pristine (010) facet of β-phase Ga2O3, surface Ga atom (bonded to 3 O, and to Cl of the adsorbate; 0.2 Å below the adsorbate-free surface's top heavy atom) beside reacted HCl (split into Cl (on Ga) and H (on O)), surface coverage 0.73 nm⁻² | r2SCAN on r2SCAN+rVV10 geometries (remark: the surface is metastable, as it has a lower form; other products may be lower) | atoms-in-molecules (AIM) charge on Ga in the ground state 1.80 e | Bader charge on core-ionised Ga, counting the hole's positive charge 2.16 e
(001)-oriented anatase TiO2 after surface hydroxylation (4.7 × 10¹⁴ terminal OH groups/cm²), Ga atom (bonded to 3 C, and to O of the surface) of intact adsorbed GaMe3, surface coverage 0.78 nm⁻² | r2SCAN on r2SCAN+rVV10 geometries (remark: the real surface's full reconstruction is left out) | atoms-in-molecules (AIM) charge on Ga in the ground state 1.35 e | Bader charge on core-ionised Ga, counting the hole's positive charge 1.64 e | increase in the adsorbate's Bader electron population with the core hole (an overestimate of the charge transfer) 0.14